First-principles data

C6H18I6N2Pb [P21/c]; r²SCAN+rVV10; hole mass (along b): 0.46 m_e; hole mass (at 3° from c): 0.55 m_e; hole mass (at 3° from the normal to the bc plane): 4.5 m_e